We ran r²SCAN+rVV10 on As3In5S3 [Pmm2] and found that its E_b (hydrogenic acceptor) is 56.2 meV, its effective Bohr radius of a hydrogenic acceptor is 9.6 Å, its hydrogenic donor binding energy is 9.5 meV, its a_B* of a hydrogen-like donor is 60.7 Å and its static dielectric constant for point-charge screening is 12.5.